First-principles data

crystal & space group & system & theory & total magnetization of the cell [μB] & max. atomic spin moment m$_{s}$ [μB] \\
\hline
ZrSe2Br2 & C2/m & Nb substituting for Zr, 1 in 10 & vdW-DF2 & 1.003 & 0.562 \\